GaTi3N2 in No. 194, (10-10) surface plane by r2SCAN meta-GGA => workfunction 3.6 eV
orthorhombic Pt3Si, (1 1 0) surface plane by r2SCAN meta-GGA => workfunction 5.4 eV
Cu2HgSe2S in No. 36, (0 1 0) surface plane by r2SCAN meta-GGA => workfunction 5.7 eV
Ca2Pd3Cu in R-3m, (21-31) surface by r2SCAN meta-GGA => workfunction 3.2 eV